rhombohedral Ba₂PtNi(112̄0) slab in R3m, 8.6 Å thick film; DFT-LDA; density of states within about 0.2 eV of the Fermi level: 0.855 states/eV per atom
Sc₂InN, (101̄0)-oriented film, ~14 Å thick, indexed on the ordered crystal's axes; DFT-LDA; work function: 3.3 eV
Fe₃Ga₂, (101̄1)-oriented film, about 8 Å thick, with ruthenium in place of the outermost iron; r2SCAN meta-GGA; net moment: 1.3 μB/atom
monoclinic YIn₅O₉ in Cm; SevenNet-l3i5 (machine-learned potential); highest zone-centre vibration of the computed cell: 597.5 cm⁻¹
orthorhombic Ba₂TaRuO₆ in Cmmm, F_O defect (next to 2 Ru), 1-in-18 replacement; HSE06 hybrid DFT; density of states within about 0.4 eV of the Fermi level: 0.004 states/eV per atom; net spin moment of the cell: 2 μB; largest spin moment on one atom: 0.968 μB
Rb2ReCl6 in Fm-3m, (111) surface, 11.5 Å film; r2SCAN+D3(BJ) (remark: not the ground state; doubtful: it includes the strain energy of another functional's geometry); surface energy: 0.2 J/m2
Ba4AgZn in P4/mmm; PET-MAD-S 1.6 (machine-learned potential); shear modulus (Hill average): 7.95 GPa; Young's modulus (Hill average): 20.41 GPa; elastic constant C11: 32.08 GPa; elastic constant C12: 5.25 GPa; elastic constant C13: 9.32 GPa; elastic constant C33: 29.75 GPa
tetragonal ScTi₂Ga₄(101) slab in I4/mmm, 16.6 Å thick film; r2SCAN meta-GGA; surface energy: 1.5 J/m2